DFT results

## VGaC2 (P3m1, no. 156), (0001) plane strained biaxially by +2.4%
PET-MAD-S 1.6 (machine-learned potential) results
total energy per atom referenced to zero strain: 15.57 meV per atom
mean in-plane stress (negative in compression): 8.480 GPa

## Al6CoIr5 (Cmmm, no. 65), ε = +2% along [100], all other strain components zero
PET-OMat-S (machine-learned potential) results
total energy per atom referenced to zero strain: 5.877 meV per atom
uniaxial tensile stress (negative in compression): 6.847 GPa

## SrBaTe2O6 (Pm, no. 6), (001) plane strained biaxially by +2%
DFT (LDA) results
total energy per atom referenced to zero strain: 4.401 meV per atom
mean in-plane stress (negative in compression): 2.234 GPa

## BST50 (P4/mmm, no. 123), ε = +1.5% along [001], all other strain components zero
DFT-PBE results
total energy per atom referenced to zero strain: 2.256 meV per atom
uniaxial tensile stress (negative in compression): 4.047 GPa

## CoIr (R-3m, no. 166), (0001) biaxial strain, ε∥ = -2.4%, ε⊥ = 0
PET-OMat-S (machine-learned potential) results
total energy per atom referenced to zero strain: 24.93 meV per atom
mean in-plane stress (negative in compression): -13.21 GPa

## Mn6PtNiN2 (P4/mmm), +2.4% biaxial strain in the (001) plane, other dimensions held
DFT (LDA) results
remark: doubtful
total energy per atom referenced to zero strain: 27.40 meV per atom

## AlGaAsSb (R3m, no. 160), ε = +1.5% along [0001], all other strain components zero
DFT-PBE results
total energy per atom referenced to zero strain: 1.988 meV per atom
uniaxial tensile stress (negative in compression): 1.639 GPa

## HgCdSTe (P3m1, no. 156), (0001) plane strained biaxially by +1%
r2SCAN+rVV10 results
total energy per atom referenced to zero strain: 1.260 meV per atom
mean in-plane stress (negative in compression): 0.747 GPa